- TaMo3S7Se (space group P3m1): r2SCAN+D3(BJ) near-Fermi-level density of states (DOS, window half-width ≈ 0.4 eV) 0.188 states/eV per atom
- Hf2WCr3 (space group R-3m), Zr dopant on a Hf site, doped with 12.5% zirconium: mBEEF near-Fermi-level density of states (DOS, window half-width ≈ 0.4 eV) 0.703 states/eV per atom
- Ag5In (space group R32), Ga dopant on an In site, 1-in-4 replacement: r2SCAN+D4+SOC near-Fermi-level density of states (DOS, window half-width ≈ 0.4 eV) 0.253 states/eV per atom
- ordered Zr0.5Ti0.5Ag4 (space group C2/m): optB86b-vdW near-Fermi-level density of states (DOS, window half-width ≈ 0.4 eV) 0.513 states/eV per atom
- Hf3Zr3MnSn2 (space group P-62m), As dopant on a Sn site, doped with 25% arsenic: HSE12s near-Fermi-level density of states (DOS, window half-width ≈ 0.4 eV) 0.727 states/eV per atom
- Hf3Rh2Co (space group P4/mmm), Ir dopant on a Rh site, doped with 12.5% iridium: rev-vdW-DF2 near-Fermi-level density of states (DOS, window half-width ≈ 0.4 eV) 0.904 states/eV per atom, spin polarization near the Fermi level -2.92 %, largest single-site spin moment (m_max) 0.448 μ_B
- Zr5Ir3 (space group P6_3/mcm), Au dopant on an Ir site, doped with 8.33% gold: PBEsol near-Fermi-level density of states (DOS, window half-width ≈ 0.4 eV) 0.876 states/eV per atom
- Ti3VC2N2 (space group P4/mmm): HISS near-Fermi-level density of states (DOS, window half-width ≈ 0.4 eV) 0.332 states/eV per atom
- Y3Zr3TaN8 (space group R-3m): optB88-vdW near-Fermi-level density of states (DOS, window half-width ≈ 0.4 eV) 0.181 states/eV per atom
- ZrCoPt2 (space group I4/mmm): SCAN+rVV10 near-Fermi-level density of states (DOS, window half-width ≈ 0.4 eV) 0.436 states/eV per atom, spin polarization near the Fermi level -16.50 %, largest single-site spin moment (m_max) 1.950 μ_B
- Ca2In8Ga (space group Cmmm), Sn dopant on an In site (site 3 of 3), 1-in-24 replacement: PBEsol near-Fermi-level density of states (DOS, window half-width ≈ 0.4 eV) 0.446 states/eV per atom
- CaHfPd6 (space group P4/mmm), Na substituting for Ca, 1 in 4: HISS near-Fermi-level density of states (DOS, window half-width ≈ 0.4 eV) 0.255 states/eV per atom